Computed values

InGaZnO4 (amorphous), In atom (bonded to 6 O; 2.91 Å from the defect) at interstitial H (charge +1; as a hydroxyl; nearest metals Zn at 2.2 Å, Ga at 2.4 Å, In at 2.7 Å, Ga at 2.8 Å and In at 2.9 Å) / r²SCAN (remark: such values missed their lab check, which had only other elements; a learned potential made the glass) / ¹¹⁵In quadrupole coupling C_Q (eQV_zz/h): 152 MHz / η (EFG): 0.71
amorphous phase of In-Ga-Zn-O with 4:2:3 cation stoichiometry, In atom (bonded to 6 O; 2.77 Å from the defect) (the higher in coupling of 2 such) at interstitial H (charge -1; as a hydroxyl; nearest metals Zn at 2.4 Å, Zn at 2.6 Å, Ga at 2.7 Å, In at 2.8 Å and In at 2.8 Å) / HSE06 on r²SCAN geometries (remark: such values missed their lab check, which had only other elements; a learned potential made the glass; metals trap two of the electrons, and in HSE06 such forms are almost never as stable as charge +1) / ¹¹⁵In quadrupole coupling C_Q (eQV_zz/h): 131 MHz
amorphous phase of In-Ga-Zn-O with 2:1:1 cation stoichiometry, In atom (with a share of the trapped electrons; neighbours O at 2.10, 2.15, 2.15 and 2.18 Å; nearest metal In at 2.91 Å; 1.9 Å from the defect) at an O vacancy (charge 0; the missing O was bonded to 4 In; nearest metals In at 1.9 Å, In at 2.2 Å, In at 2.6 Å, In at 2.7 Å and Zn at 3.2 Å) / HSE06 on r²SCAN geometries (remark: such values missed their lab check, which had only other elements; a learned potential made the glass) / ¹¹⁵In quadrupole coupling C_Q (eQV_zz/h): -211 MHz / η (EFG): 0.29
amorphous phase of In-Ga-Zn-O with 4:1:1 cation stoichiometry, In atom (bonded to 5 O and 1 H; to 5 O without the defect; 2.37 Å from the defect) at interstitial H (charge -1; as H on metal; nearest metals Zn at 1.7 Å, In at 2.3 Å, In at 2.4 Å, In at 2.5 Å and In at 3.0 Å) / HSE06 on r²SCAN geometries (remark: such values missed their lab check, which had only other elements; a learned potential made the glass; usually not the lowest form at this charge; includes a lasting rearrangement of the glass) / ¹¹⁵In quadrupole coupling C_Q (eQV_zz/h): -179 MHz